Simulation summary

[rev-vdW-DF2] reaction Mo(N(CH3)2)2(NH2)* → Mo(N(CH3)2)(NH2)* + N(CH3)2* on Mo/N-terminated β-Mo2N(001) (remark: this method missed its lab check): activation energy (E_a) relative to the adsorbed reactant state = 0.53 eV
[optB88-vdW//rev-vdW-DF2] surface reaction SiHI_ads → SiH_ads + I_ads on tetragonal MoSi2(110) terminated by both Mo and Si atoms (remark: the same calculation in rev-vdW-DF2 missed its lab check; the saddle is mainly another motion than the bond's breaking): activation energy (E_a) relative to the adsorbed reactant state = 0.18 eV
[RPBE//rev-vdW-DF2] the reaction Ru(Me-amd)(CO)2* → Ru(Me-amd)(CO)* + CO* on Ru(10-15), Me-amd: N,N'-dimethylacetamidinate (remark: the top lies below the separated reactants or products): activation energy (E_a) relative to the adsorbed reactant state = -0.04 eV
[rev-vdW-DF2] decomposition of chemisorbed or physisorbed CH3C(O)CHC(CH2)O to surface-bound CH3CCHC(CH2)O and O on Al/Co-terminated CoAl(110) (remark: this method missed its lab check; the program warned about an electronic state): activation energy (E_a) relative to the adsorbed reactant state = 0.77 eV
[rev-vdW-DF2] reaction RuO4* → RuO3* + O* on Al-terminated RuAl(100) precovered with 4.7 C2H5 per nm², simulation cell of 1.07 nm² in the surface plane (remark: this method missed its lab check on clean surfaces' barriers; the layer rearranges into a higher form than its reference, and a lower one may exist; only an estimate, as no saddle converged): activation energy (E_a) relative to the adsorbed reactant state = 0.20 eV, apparent activation barrier, referenced to the gas-phase reactant = -6.01 eV, TS energy shift, covered minus clean surface, gas-referenced = 1.12 eV
[r²SCAN+rVV10//rev-vdW-DF2] Cl atom transfer from adsorbed SiClOH to the Si-terminated Mo5Si3(110) surface, leaving SiOH* (remark: the same calculation in rev-vdW-DF2 missed its lab check): activation energy (E_a) relative to the adsorbed reactant state = 0.84 eV
[RPBE//rev-vdW-DF2] surface reaction Co(CH3N(CH2)CH2CH2N(CH3)CH3)_ads → Co_ads + CH3N(CH2)CH2CH2N(CH3)CH3_ads on Co/Si-terminated CoSi(100) (remark: DFT didn't follow the whole path): activation energy (E_a) relative to the adsorbed reactant state = 2.08 eV
[optB88-vdW//rev-vdW-DF2] Cl loss from SiH2Cl2* to give SiH2Cl* and Cl* on the Si-terminated (111) facet of CoSi2 already carrying 16.1 Si adatoms per nm², simulation cell of 1.12 nm² in the surface plane (remark: the same calculation in rev-vdW-DF2 missed its lab check on clean surfaces' barriers): activation energy (E_a) relative to the adsorbed reactant state = 0.72 eV, E_TS − E(separately adsorbed products) = 1.56 eV, apparent activation barrier, referenced to the gas-phase reactant = 0.30 eV
[optB88-vdW//rev-vdW-DF2] bond-breaking step MoBr4* → MoBr3* + Br* on iodine-precovered molybdenum (110), 5.3 I nm⁻², simulation cell of 1.12 nm² in the surface plane (remark: the same calculation in rev-vdW-DF2 missed its lab check on clean surfaces' barriers; the layer rearranges into a higher form than its reference, and a lower one may exist; the barrier may be too high, as the path starts above the reactants' lowest state; the barrier may be too low, as DFT didn't follow the whole path): activation energy (E_a) relative to the adsorbed reactant state = 1.19 eV, E_TS − E(separately adsorbed products) = 1.94 eV
[r²SCAN+rVV10//rev-vdW-DF2] decomposition of chemisorbed or physisorbed Ti(NH3)Cl4 to surface-bound Ti(NH3)Cl3 and Cl on N/Ti-terminated TiN(100) (remark: the same calculation in rev-vdW-DF2 missed its lab check): activation energy (E_a) relative to the adsorbed reactant state = 0.97 eV
[rev-vdW-DF2] surface reaction BF2_ads → BF_ads + F_ads on single-crystal Ir(111) (remark: this method missed its lab check): activation energy (E_a) relative to the adsorbed reactant state = 0.96 eV
[RPBE//rev-vdW-DF2] reaction Cu(iPr-amd)* → Cu* + iPr-amd* on Al-terminated θ-CuAl2(001) precovered with 3.8 CH3 per nm², 1.83 nm² cell, iPr-amd: N,N'-diisopropylacetamidinate (remark: the surface itself rearranges; the layer rearranges into a lower form than its reference; the search may have missed a lower arrangement of the layer): activation energy (E_a) relative to the adsorbed reactant state = 1.08 eV, apparent activation barrier, referenced to the gas-phase reactant = -1.38 eV, TS energy shift, covered minus clean surface, gas-referenced = 0.72 eV
[RPBE//rev-vdW-DF2] reaction Ru(dmbd)(CO)3* → Ru(CH3C(CH)C(CH2)CH3)(CO)3* + H* on Ru/Si-terminated CsCl-type RuSi(110) precovered with 1.2 dmbd per nm², 1.7 nm² cell, dmbd: 2,3-dimethylbutadiene (remark: the reactant is unbound in this method, so this means little): activation energy (E_a) relative to the adsorbed reactant state = 1.75 eV
[rev-vdW-DF2] decomposition of adsorbed Ir(CH2CHCH)(CO)3 to adsorbed Ir(CO)3 and adsorbed CH2CHCH on Al/Ir-terminated IrAl(110) (remark: this method missed its lab check): activation energy (E_a) relative to the adsorbed reactant state = 0.34 eV
[optB88-vdW//rev-vdW-DF2] surface reaction SiHF_ads → SiH_ads + F_ads on single-crystal Rh(111) (remark: the same calculation in rev-vdW-DF2 missed its lab check): activation energy (E_a) relative to the adsorbed reactant state = 1.15 eV
[RPBE//rev-vdW-DF2] reaction Ti(C6H6)2* → Ti(cyclo[CCHCHCHCHCH])(C6H6)* + H* on Si-terminated C54-TiSi2(111) (remark: the reactant is unbound in this method, so this means little): activation energy (E_a) relative to the adsorbed reactant state = 0.75 eV
[optB88-vdW//rev-vdW-DF2] dissociation of adsorbed CH2CHC into adsorbed CHCHC and an adsorbed H atom on Al-terminated γ-TiAl(110) (remark: the same calculation in rev-vdW-DF2 missed its lab check): activation energy (E_a) relative to the adsorbed reactant state = 0.76 eV
[rev-vdW-DF2] reaction Ir(Me-amd)(CO)2* → Ir(CH3NC(CH2)NCH3)(CO)2* + H* on Si-terminated IrSi(011) (axes b < a < c), Me-amd: N,N'-dimethylacetamidinate (remark: this method missed its lab check): activation energy (E_a) relative to the adsorbed reactant state = 1.10 eV, apparent activation barrier, referenced to the gas-phase reactant = -2.47 eV
[RPBE//rev-vdW-DF2] Ta(CH2)(CH3)2Cl2* dissociation into Ta(CH3)2Cl2* + CH2* on the nitrogen-terminated (10-11) surface of ε-TaN: activation energy (E_a) relative to the adsorbed reactant state = 0.44 eV
[optB88-vdW//rev-vdW-DF2] the reaction SiH2* → SiH* + H* on Ni-terminated δ-Ni2Si(100) (axes b < a < c) (remark: the same calculation in rev-vdW-DF2 missed its lab check; the surface itself rearranges): activation energy (E_a) relative to the adsorbed reactant state = 0.37 eV
[RPBE//rev-vdW-DF2] elementary step W(CH3)2* + * → W(CH3)* + CH3* on W(110): activation energy (E_a) relative to the adsorbed reactant state = 0.80 eV
[rev-vdW-DF2] F atom transfer from adsorbed SiF4 to the Si-terminated Mo3Si(110) surface, leaving SiF3* (remark: this method missed its lab check): activation energy (E_a) relative to the adsorbed reactant state = 0.65 eV, apparent activation barrier, referenced to the gas-phase reactant = 0.43 eV
[optB88-vdW//rev-vdW-DF2] the reaction SiF2N(CH3)2* → N(CH3)2* + SiF2* on Si-terminated PtSi(011) (axes b < a < c) (remark: the same calculation in rev-vdW-DF2 missed its lab check): activation energy (E_a) relative to the adsorbed reactant state = 0.66 eV
[optB88-vdW//rev-vdW-DF2] the reaction CHCHCCHCH* → CHCHC* + C2H2* on Si-terminated NiSi2(111) (remark: the same calculation in rev-vdW-DF2 missed its lab check): activation energy (E_a) relative to the adsorbed reactant state = 1.75 eV
[RPBE//rev-vdW-DF2] decomposition of adsorbed CH3N(CH3)CCH to adsorbed N(CH3)2 and adsorbed CHC on Al/Ni-terminated NiAl(110): activation energy (E_a) relative to the adsorbed reactant state = 0.89 eV, apparent activation barrier, referenced to the gas-phase reactant = -0.47 eV
[optB88-vdW//rev-vdW-DF2] the reaction Al(N(CH3)2)(C2H5)2* → Al(C2H5)2* + N(CH3)2* on Al/Sc-terminated Al3Sc(111) (remark: the same calculation in rev-vdW-DF2 missed its lab check): activation energy (E_a) relative to the adsorbed reactant state = 0.66 eV, apparent activation barrier, referenced to the gas-phase reactant = -1.28 eV
[RPBE//rev-vdW-DF2] fragmentation of adsorbed Ta(CH3)3Cl2 into Ta(CH3)2Cl2 and CH3 adspecies on Al-terminated Al3Ta(110) (remark: an adsorbed state has a lower form, perhaps behind a barrier; DFT didn't follow the whole path; the reactant is unbound in this method, so this means little): activation energy (E_a) relative to the adsorbed reactant state = 0.87 eV
[rev-vdW-DF2] the reaction Al(CH3)2* → Al(CH3)* + CH3* on Cu(111) (remark: this method missed its lab check): activation energy (E_a) relative to the adsorbed reactant state = 0.53 eV
[rev-vdW-DF2] surface reaction CH3CHCHC_ads → CH3CCHC_ads + H_ads on single-crystal Co(0001) (remark: this method missed its lab check): activation energy (E_a) relative to the adsorbed reactant state = 0.43 eV
[r²SCAN+rVV10//rev-vdW-DF2] H atom transfer from adsorbed AlH(CH3)2Br to the Al-terminated Al3Ti(110) surface, leaving Al(CH3)2Br* (remark: the same calculation in rev-vdW-DF2 missed its lab check; the top lies below the separated reactants or products): activation energy (E_a) relative to the adsorbed reactant state = 0.06 eV
[r²SCAN+rVV10//rev-vdW-DF2] decomposition of chemisorbed or physisorbed Al(C2H5)Cl to surface-bound Al(C2H5) and Cl on Al/Rh-terminated RhAl(110) (remark: the same calculation in rev-vdW-DF2 missed its lab check): activation energy (E_a) relative to the adsorbed reactant state = 0.04 eV